{"formula": "TaCu", "sg": "P4/nmm", "xc": "RPA@r2SCAN", "energy of formation [eV per atom]": 0.1}
{"formula": "Au2ZnSnS3Te", "sg": "Cm", "xc": "HSE06 hybrid DFT", "remark": "doubtful", "calculated smallest direct gap [eV]": 0.488}
{"formula": "Rh8CuAu", "sg": "P4/m", "xc": "LAK", "remark": "doubtful: it includes the strain energy of another functional's geometry", "energy of formation [eV per atom]": 0.1}
{"formula": "Mg₄S₂Se₂TeZn", "sg": "Cm", "xc": "r2SCAN meta-GGA", "mean electron mass [electron masses]": 0.22}
{"formula": "BeS₃SeZn₃", "sg": "R3m", "xc": "r2SCAN meta-GGA", "volume [Å³ per atom]": 19}
{"formula": "Ca₄Se₃Te", "sg": "R-3m", "xc": "DFT (PBEsol)", "mean electron mass [electron masses]": 0.36}
{"formula": "AsF₂O₂P", "sg": "P1", "xc": "r2SCAN+D3(BJ)", "remark": "doubtful: the cell and its end members may not have kept one structure", "energy of mixing from AsOF and POF in the Cc structure [meV/atom]": -19.58}
{"formula": "ZrAgAl", "sg": "P-6m2", "xc": "DFT-LDA", "density of states within about 0.2 eV of the Fermi level [states/eV per atom]": 0.712, "mean Fermi velocity [10⁵ m/s]": 3.534}
{"formula": "Ca₂GeSe₄Sn", "sg": "P2/m", "xc": "r2SCAN meta-GGA", "volume [Å³ per atom]": 26}
{"formula": "KNbO3", "sg": "Amm2", "case": "+1.2% biaxial strain in the (001) plane", "xc": "r2SCAN meta-GGA", "energy relative to the unstrained cell [meV/atom]": 3.911, "mean in-plane stress, positive in tension [GPa]": 3.939}
{"formula": "AsGeRu₂Y", "sg": "I4mm", "xc": "PET-OMAD-S (machine-learned potential)", "highest zone-centre vibration of the computed cell [cm⁻¹]": 301.2}
{"formula": "BiO₆SbSr₂", "sg": "R-3", "case": "pressurized to 2 GPa", "xc": "r2SCAN meta-GGA", "lattice constant a [Å]": 5.981, "lattice constant c [Å]": 14.12, "density [g/cm³]": 6.855, "mean distance to the nearest neighbour [Å]": 2.122, "shortest distance from Bi to its first shell of neighbours [Å]": 2.317, "longest distance from Bi to its first shell of neighbours [Å]": 2.317}
{"formula": "PtS₃SeTi", "sg": "P3m1", "case": "+1.6% isotropic strain within the (0001) plane", "xc": "DFT-LDA", "volume [Å³ per atom]": 19}
{"formula": "FePdPtTa", "sg": "I-4m2", "case": "+1% isotropic strain within the (001) plane", "xc": "PET-OMat-S (machine-learned potential)", "energy relative to the unstrained cell [meV/atom]": 2.095, "mean in-plane stress, positive in tension [GPa]": 2.272}
{"formula": "Sr2Zn", "sg": "I4/mmm", "xc": "DFT (PBEsol)", "energy of formation [eV per atom]": -0.1}
{"formula": "AsInS₄", "sg": "I-4", "xc": "TM", "mean electron mass [electron masses]": 0.76}